Q: What does LDA+SOC give for SrLiSi (space group P6<sub>3</sub>/mmc) (remark: doubtful)?
A: The electronic density of states near the Fermi level (within about 0.2 eV) is 1.139 states/eV per atom.

Task: estimate the r²SCAN result for TaNbCuNi (space group P4mm).
Answer: electronic density of states near the Fermi level (within about 0.2 eV) 0.557 states/eV per atom, ⟨v<sub>F</sub>⟩ 3.280 10⁵ m/s, direction-averaged ω<sub>p</sub> 3.781 eV, ω<sub>p</sub> (basal plane) 4.206 eV, Drude plasma frequency for light polarized along c 2.741 eV and ρ × λ (directional average) 15.09 10⁻¹⁶ Ω m²